Calculated properties

According to r2SCAN+rVV10, the removal of one surface atom as SiF4(g) on (2×1)-reconstructed Si(100) carrying one H on every dimer atom and 5.1 adsorbed HF/nm² (1.18 nm² cell) (remark: not checked against measurements; a rebuilt layer, which a real surface needn't reach; an upper bound) has a removal energy (at the easiest site found, with any ligands taken from the surface) of 2.51 eV.

At the rev-vdW-DF2//r2SCAN+rVV10 level, the removal of one surface atom as SiF(g) on initially adsorbate-free 4H-SiC(11$\bar{2}$0) bearing 3.7 adsorbed HF per nm² (1.07 nm² cell) (remark: not checked against measurements; an upper bound) shows a removal energy (at the easiest site found, with any ligands taken from the surface) of 8.95 eV.

At the HSE06//r2SCAN+rVV10 level, the removal of one surface atom as GeCl2(g) on Ge(100)-(2×1), with one OH and one H on each dimer, and every OH on the same side of the row, after replacing 3.1 OH per nm² by Cl (1.28 nm² cell) (remark: not checked against measurements; an upper bound) shows a removal energy (at the easiest site found, with any ligands taken from the surface) of 4.07 eV.

According to r2SCAN+rVV10, the removal of one surface atom as GaCl2(g) on clean GaAs(110) surface after uptake of 13.3 Cl atoms/nm² (1.35 nm² cell) (remark: not checked against measurements; a rebuilt layer, which a real surface needn't reach; an upper bound) has a removal energy (at the easiest site found, with any ligands taken from the surface) of 2.97 eV.